Simulation summary

formula	symmetry	theory	atomic volume [Å^3/atom]
Ag₂Cu₇	P3̄1m	EAM (force field)	13